Simulation summary

| Crystal | Symmetry | Functional | Formation energy [eV per atom] |
|---|---|---|---|
| C$_{19}$H$_{16}$O$_2$ | P2$_1$ | r2SCAN+rVV10 | -0.07 |
| Nb$_2$RhPd | P4/mmm | r²SCAN | -0.38 |
| Y$_2$Ta$_2$GeSi | P4mm | r²SCAN | -0.69 |
| Sc$_2$PtAu | P4/mmm | r²SCAN | -1.08 |
| NASICON-type LiTi$_2$(PO$_4$)$_3$ | - | r²SCAN | -2.77 |
| Ce$_3$Rh$_3$Si$_2$ | Pnma | r²SCAN | -0.96 |
| Na$_4$Pd$_3$IrO$_8$ | C2/m | r²SCAN | -1.12 |
| Fe$_3$Ni$_2$Rh$_2$ | C2/m | r²SCAN | -0.07 |
| Ba4TbSbO8 | Cmmm | r²SCAN | -2.90 |
| LiBaScF$_6$ | P-31c | r²SCAN | -3.99 |
| Mn$_2$Fe$_7$ | P-3m1 | r²SCAN | 0.10 |
| BaY$_4$Ag$_5$ | P4/mmm | r²SCAN | -0.28 |
| HfRuGa$_5$ | P4/mmm | r²SCAN | -0.40 |
| Sr$_3$CuTa$_2$O$_9$ | C2/m | r2SCAN+U | -3.05 |
| AlSe | P-6m2 | r2SCAN+rVV10 | -0.82 |
| HoYGeI2 | P3m1 | r2SCAN+rVV10 | -1.44 |
| Sc$_4$SiSeS$_2$ | P2/m | r²SCAN | -1.74 |
| Fr$_2$SiB$_4$O$_9$ | C2 | r²SCAN | -2.65 |
| Sc4SiN2S | P-6m2 | r²SCAN | -1.72 |
| Ca$_2$LaAgS$_4$ | P2/m | r²SCAN | -1.98 |
| Rb$_2$Mg$_3$F$_8$ | C2/m | r²SCAN | -3.54 |
| Rb$_4$Au$_6$Se$_3$S$_2$ | P31m | r2SCAN+rVV10 | -0.68 |
| Ti$_4$CrAu$_3$ | P4/mmm | r²SCAN | -0.33 |
| Cr$_2$Rh$_2$C | R-3m | r²SCAN | -0.03 |